Simulation summary

## BVC2 [P63mc]
PET-OMat-S (machine-learned potential) results
remark: without LO-TO splitting
ω_max(Γ): 746 cm⁻¹